Computed values

| crystal | space group | case | functional | remark | vacuum work function [eV] |
|---|---|---|---|---|---|
| Au2Ga2Sb (0001) surface | P6_3/mmc | slab thickness = 6.4 Å | DFT-HSE06 | - | 4.23 |
| BaCd | Pm-3m | (110) surface, 11.7 Å film | TASK | - | 1.87 |
| MnAu2Sn6 (001) surface | Immm | slab thickness = 7.1 Å | DFT-HSE06 | doubtful | 4.60 |
| Ti3Nb2Al2 (0001) surface | R-3m | slab thickness = 20.0 Å | GAM | - | 3.06 |